r²SCAN gives an interstitial O2 molecule in amorphous InGaZnO4 (cooled at 3 K/ps) (at a site beside a void where it rests at charge 0 as a triplet O2 molecule, with O bonded to no metal, and O bonded to no metal) (remark: a learned potential made the glass; not checked against measurements, and a related check on crystals missed; one site in one model; includes a lasting rearrangement of the glass) an effective U parameter (correlation energy) of 0.20 eV.

r2SCAN on r2SCAN+rVV10 geometries predicts that a surface O atom (bonded to H and Hf, and to Si of the adsorbate; 0.3 Å above the adsorbate-free surface's top heavy atom) beside intact adsorbed SiCl4 on surface-hydroxylated m-HfO$_2$($\bar{1}$11) (2.3 OH_t and 2.3 OH_br per nm²) (adsorbed at an areal density of 0.76/nm²) (remark: at best metastable, as a reacted form is lower) has an initial-state Bader charge of O (no core hole) of -1.46 e and a Bader charge of O with the core hole (hole charge included) of -1.09 e.

RPBE//rev-vdW-DF2 predicts that Ni(111) with an adlayer of P atoms (0.85 nm² of surface per periodic cell) (remark: not checked against measurements) has an average formation energy per adsorbate at a coverage of 16.5 nm⁻², relative to gas-phase PH$_3$ and H$_2$ of -0.45 eV and an average formation energy per adsorbate at a coverage of 18.9 nm⁻², relative to gas-phase PH$_3$ and H$_2$ of -0.28 eV.

r2SCAN+rVV10 predicts that wurtzite AlN co-doped with Zn (4.17% of cation sites) and Zr (4.17% of cation sites) (fully relaxed, one Al$_{44}$Zn$_2$Zr$_2$N$_{48}$ SQS, uniform switching through the layered hexagonal (P6_3/mmc) structure) has a transition-state cell volume normalised by the number of cation sites of 20.10 Å³, a c/a ratio at the transition state of 1.297 and a calculated band gap (at the transition state) of 3.10 eV.

HSE06 predicts that interstitial Ga diffusion in theta-Al$_2$O$_3$ (C2/m) (path: the lowest for long-range travel along one line, charge +1) (remark: a rival form or path lies close; not checked against measurements) has a volume of migration, defined as +∂E$_m$/∂p of -1.6 Å³, a slope of migration energy vs. tensile biaxial strain in the (001) plane of -59 meV/% and a dE_m/dε (uniaxial stress ∥ [100], tensile ε > 0) of 16 meV/%.

HSE06 gives the O interstitial in GaN (N↑ − N↓ equivalent to 1 μB at q = +1 and 0 μB at q = 0) (remark: the same atoms are lower as another defect; such values missed their lab check) a ΔE$_{rel}$ at q = +1, initial geometry q = 0 of 1.27 eV, a S (q = +1, from the q = 0 geometry) of 41, a ħω_eff, charge state q = +1, along the +1/0 configuration coordinate of 29 meV, a ΔE$_{rel}$ at q = 0, initial geometry q = +1 of 0.95 eV, a S (q = 0, from the q = +1 geometry) of 25 and a ħω_eff, charge state q = 0, along the +1/0 configuration coordinate of 35 meV.

RPBE gives diffusion of the $\mathrm{Ti_{Cu}}$-$\mathrm{V_{Cu}}$ complex in Cu (path: the lowest for long-range travel) (remark: a rival form or path lies close; the same calculation in PBEsol missed its lab check) a lowest principal value of the migration dipole tensor, P$_{saddle}$ − ⟨P$_{ground}$⟩ with the ground state averaged over its orientations (positive when it dilates the lattice) of -1.2 eV, a second-largest eigenvalue of the migration dipole tensor P$_{sad}$ − ⟨P$_{gs}$⟩, ground state averaged over its orientations, positive sign for dilation of 0.6 eV and a ΔP$_{max}$, largest principal elastic dipole of the transition state after subtracting the orientation-averaged ground-state dipole (positive for dilatation of the crystal) of 5.6 eV.

G0W0@r2SCAN + r2SCAN relaxation energies gives the Pt interstitial in anatase (TiO$_2$) (remark: a lower state may be missing; spin-orbit coupling matters here, and is left out; less sure for a partly filled d or f shell; an unsure finite-size correction; the host's gap is unsure; not converged with the cell's size; not checked against measurements) an E(+4/+2) - E$_{VBM}$ of 1.69 eV.

ωB97M-V//PBE0-D3(BJ) gives the gas-phase reaction TiCp(NMe2)3 → TiCp(NMe2)2 + NMe2 (remark: not checked against measurements; unsure, as CCSD(T) disagrees) a bond dissociation enthalpy (BDE) at 298 K of 254.2 kJ/mol, a reaction free energy at 298 K and 1 bar of 194 kJ/mol, a reaction free energy at 500 K and 1 bar of 153 kJ/mol and a reaction free energy at 700 K and 1 bar of 114 kJ/mol.

r²SCAN gives substitutional copper on an tantalum site in a-Ru$_{50}$Ta$_{50}$ (site-averaged) (remark: not checked against measurements; a learned potential made the glass; only 2 sites gave a value) a substitutional energy with respect to bulk copper and bulk tantalum of 0.97 eV.

rev-vdW-DF2//r2SCAN+rVV10 predicts that the reaction O-H* + Ru(EtCp)2 → O-Ru(EtCp)* + EtCpH (Ru(EtCp)2 = bis(ethylcyclopentadienyl)ruthenium) at a full inhibitor layer of bis(dimethylamino)dimethylsilane (bound by SiMe2(NMe2)2 + H* → SiC4H12N* + C2H7N; 2.0 per nm²), less one molecule per cell, on β-Si$_3$N$_4$(0001) surface with OH and NH densities of 6.0 and 6.0 nm⁻², respectively (cell footprint 1.50 nm²) (remark: not checked against measurements; the slab has a lower form) has a reaction energy to the adsorbed products, relative to the separated reactants of 0.33 eV and a reaction energy including product desorption, relative to the separated reactants of 1.76 eV.

r²SCAN predicts that Heusler Ru$_2$NbAl (remark: not checked against measurements; it has a gap in HSE06, so may be no metal) has an electron-phonon interaction constant lambda of 0.0400, a transport EPC constant λ$_{tr}$ of 0.0387 and an ω$_{log}$ of 22.1 meV.